Crystal	Symmetry	Method	V/N [Å^3/atom]
PaNiAg4	P4/nmm, no. 129	r2SCAN meta-GGA	18
Hf3O5	P21/m, no. 11	r2SCAN meta-GGA	12
Fe7AlN2	Fm-3m, no. 225	r2SCAN meta-GGA	11
FeAlGe2	P-3m1, no. 164	r2SCAN meta-GGA	18
Ni2GaAlS5	Cm, no. 8	r2SCAN+rVV10	17
Ni3Pd3Si2B	P-62m, no. 189	r2SCAN meta-GGA	12
NiCuAuSe	Immm, no. 71	r2SCAN+rVV10	15
PaBC	Cmcm, no. 63	r2SCAN meta-GGA	13